H-decorated As_Si near the interface of a HfO2/SiO2 stack on Si0.75Ge0.25(001) strained to the Si lattice, 3.1 Å from interface 1 into the Si0.75Ge0.25, whose upper (001) face abuts SiO2
functional: HISS
remark: one site in one model; the passivant doesn't stay bonded at the defect; the same calculation in HSE06 missed its lab check
transition level above valence band of Si0.75Ge0.25 (+2/0): 0.06 eV

MgF2(110), reaction Mg* + F* + H2O(g) → Mg(OH)* + HF(g) at a top Mg atom (originally bonded to 5 F), 1.58 nm² cell
functional: ωB97M-V//r2SCAN+rVV10
remark: not checked against measurements
reaction energy of the ligand's uptake: 0.54 eV

amorphous ZrO2 on amorphous Al2O3, interstitial H (charge +1; 2.4 Å into the amorphous ZrO2 from the interface; nearest its centre are H at 0.0 Å, O at 1.0 Å and O at 1.7 Å) in a stack
functional: PBEsol on HSE06 geometries
remark: atoms' shifts narrowly missed their lab check; one small model of the interface
initial-state O 1s binding-energy shift caused by the defect (one atom 1.0 Å from the defect's centre): 1.08 eV
initial-state O 1s binding-energy shift caused by the defect (one atom 1.7 Å from the defect's centre): 0.33 eV
initial-state O 1s binding-energy shift caused by the defect (one atom 2.3 Å from the defect's centre): 0.20 eV
initial-state O 1s binding-energy shift caused by the defect (mean over 2 atoms 2.5 Å from the defect's centre): 0.17 eV
initial-state Zr 3d binding-energy shift caused by the defect (one atom 2.5 Å from the defect's centre): 0.43 eV
initial-state Zr 3d binding-energy shift caused by the defect (one atom 2.6 Å from the defect's centre): 0.22 eV

aqueous species [Ir(NH3)3(H2O)3]^4+, spin-1/2 octahedral complex
functional: ωB97M-V/SMD//B3LYP-D4 with 12 explicit outer waters
remark: a species often fell apart among outer waters
total intrinsic atomic orbital charge on the outer waters: 0.96 e

bare β-Si3N4(10-10), C atom (in C5H7O2; bonded to 3 H and C; one of 2 alike) of reacted acetylacetone (enol) (split into C5H7O2 (on Si) and H (on N)), coverage 0.76 per nm²
functional: PBEsol ΔSCF on r2SCAN+rVV10 geometries
remark: not checked against measurements; other products may be lower; less sure, as electrons probably drifted into a level that the hole pulls down
core-level C 1s binding-energy shift (relative to C bonded to 3 H and C in gaseous Hacac, a mean over 2 such atoms): -0.05 eV

reaction AlH3(N(CH3)3)* → AlH3* + N(CH3)3* on Al-terminated Al3Ti(110) precovered with 15.0 F per nm², supercell area of 1.4 nm²
functional: RPBE//rev-vdW-DF2
remark: the surface itself rearranges; counts from the reactant's rearranged layer; may include a further rebuilding of the surface
energy of the transition state relative to the gas-phase reactant: 1.37 eV

amorphous Ga-Zn oxide (Ga:Zn = 1:1), O atom (bonded to 2 Ga and 1 Zn; 3.24 Å from the defect) at interstitial H (charge +1; as a hydroxyl; nearest metals Ga at 2.4 Å, Zn at 2.6 Å, Zn at 2.6 Å, Ga at 2.6 Å and Zn at 2.7 Å)
functional: LAK on r2SCAN geometries
remark: such values missed their lab check; a learned potential made the glass
quadrupole coupling C_Q of ¹⁷O: 4.98 MHz

gallium phosphide (GaP), sulfur-sulfur pair (S_P–S_P), charge state +1, total spin 1/2, approximate point group C2v
functional: r2SCAN on HSE06 geometries
remark: this charge is never the stable one
net spin on all the Ga atoms: 0.52 electrons
net spin on all the P atoms: 0.28 electrons
net spin on all the S atoms: 0.21 electrons

cubic ordered ZnSe0.25S0.75 (P-43m), erbium-for-zinc substitution, ordered alloy
functional: DD-RSH-CAM
remark: the carriers may be the host's own; a further charge may be stable; this method missed its lab check
highest stable charge: 1 e

gallium nitride (GaN), manganese-phosphorus pair (Mn_Ga–P_N), global-minimum configuration found for each charge state
functional: HSE06
remark: not checked against measurements
change in formation energy at a hydrostatic volume change of -1.5% (charge +2, Fermi level at the valence band top): 235 meV
change in formation energy at a hydrostatic volume change of +1.5% (charge +2, Fermi level at the valence band top): -230 meV
change in formation energy at -2% biaxial strain in the (001) plane (charge +2, Fermi level at the valence band top): 639 meV
change in formation energy at +2% biaxial strain in the (001) plane (charge +2, Fermi level at the valence band top): -351 meV
change in formation energy at -1% strain under uniaxial stress along [100] in the most favourable orientation (charge +2, Fermi level at the valence band top): 181 meV
change in formation energy at +1% strain under uniaxial stress along [100] in the most favourable orientation (charge +2, Fermi level at the valence band top): -36 meV

the gas-phase protolysis InHCl2 + H2 → InH2Cl + HCl
functional: ωB97X-D3(BJ)
activation entropy at 298 K and 1 bar (from separated reactants, singlet path): -108.3 J/(mol K)
zero-point contribution to the activation enthalpy (from separated reactants, singlet path): 5.7 kJ/mol

As-site-doped InAs (F-43m) with 5.6×10²⁰ Sn atoms per cm³ (3.12% of that sublattice), periodically arranged neutral impurities, cell dimensions from r2SCAN+rVV10 for the undoped crystal, no spin-orbit interaction
functional: LAK on r2SCAN geometries
remark: the same calculation in HSE06 missed its lab check; the mass is rough, as the band is strongly mixed
optical effective mass of the holes: 0.489 m_e
unscreened plasma energy: 1.25 eV

α-cristobalite SiO2(101) with 4.9 single silanols per nm², reaction O-InEt2* + O3 → O-InEt(OOOEt)* (oxidant's insertion; following O-H* + InEt3 → O-InEt2* + C2H6; the grafted In is bonded to one O and one OH of the surface), 1.63 nm² cell
functional: transition-state theory on HSE06-D3(BJ)//r2SCAN+rVV10
remark: not checked against measurements; an electron probably moves on adsorption; its electronic state is in doubt; one determinant describes ozone poorly; the surface has already gained unpaired spins
log10 of the rate constant of crossing the barrier in s⁻¹ (from the adsorbed state, 100 °C): 8.6
log10 of the rate constant of crossing the barrier in s⁻¹ (from the adsorbed state, 200 °C): 9.3
log10 of the rate constant of crossing the barrier in s⁻¹ (from the adsorbed state, 300 °C): 9.8
log10 of the rate constant of crossing the barrier in s⁻¹ (from the adsorbed state, 400 °C): 10.2

monoclinic ZrO2, gold-for-zirconium substitution, total magnetic moment 1 μB for q = -2 and 0 μB for q = -3, metastable configuration at q = -2
functional: DD-r2SCAN + one-dimensional multiphonon theory with HSE06 coupling
remark: it has rearranged away from the named sites; one vibration describes it poorly; the host also self-traps holes; other routes probably dominate; depends on where the coupling is taken; such values missed their lab check badly, and real capture can be far faster
direct multiphonon capture cross-section at 300 K (hole capture at charge -3): 1.9e-20 cm²

iPrOH adsorbed on bare GaAs(110), intact molecule, surface coverage 0.74 nm^-2
functional: rev-vdW-DF2//r2SCAN+rVV10
remark: the same calculation in r2SCAN+rVV10 missed its lab check
adsorption energy (negative if bound): -0.94 eV

interstitial carbon near the 4H-SiC(1-100)/SiO2 interface, 1.0 Å into the amorphous SiO2 from interface 2, bonded to 1 C + 1 O at charge +2, bonded to 1 C + 1 O + 1 Si at charge -2
functional: HISS
remark: one site in one model; one charge is only metastable; not converged with the cell's size; the same calculation in HSE06 missed its lab check
transition level above valence band of 4H-SiC (-1/-2): 4.68 eV